First-principles data

Compound; Symmetry; Method; Remark; Result
BaCd2O3; P-3m1; DFT (LDA); doubtful; harmonic average of the effective mass of holes over crystal directions 0.994 m_0
CsNbO3; R3m, rhombohedral; LDA (VWN); doubtful; harmonic average of the effective mass of holes over crystal directions 2.150 m_0
BaSrZr2O6; I-42m, tetragonal; DFT-r2SCAN; doubtful; harmonic average of the effective mass of holes over crystal directions 2.505 m_0
AgIn3Ga2S4Se4; P-4, tetragonal; DFT-r2SCAN; -; "harmonic average of the effective mass of holes over crystal directions 0.913 m_0; frequency of the highest optical mode at Γ in the computed cell 335.4 cm^-1; enthalpy of mixing ΔH_mix from the P-42m end members AgIn5S4Se4 and AgGa5S4Se4 1.825 meV/atom"
SnPbSi2O8; P2/m, monoclinic; DFT (LDA); -; harmonic average of the effective mass of holes over crystal directions 1.406 m_0
K2NaLiZn2Te4; C222, orthorhombic; DFT (LDA); doubtful; harmonic average of the effective mass of holes over crystal directions 0.642 m_0
RbLiMg3O4; Cm, monoclinic; DFT-PBEsol; doubtful; harmonic average of the effective mass of holes over crystal directions 1.634 m_0
LiZrRuP; F-43m; TASK; -; harmonic average of the effective mass of holes over crystal directions 0.619 m_0
Mg6TeS5; Cm, monoclinic; rVV10; doubtful; harmonic average of the effective mass of holes over crystal directions 0.696 m_0
AlB2N2P; I-4m2; DFT-r2SCAN; -; harmonic average of the effective mass of holes over crystal directions 0.393 m_0
Zn2SnGeN4; I-4, tetragonal; PBEsol+D3(BJ); -; harmonic average of the effective mass of holes over crystal directions 0.282 m_0
K2GaO2F; P-3m1, trigonal; DFT-r2SCAN; doubtful; harmonic average of the effective mass of holes over crystal directions 2.382 m_0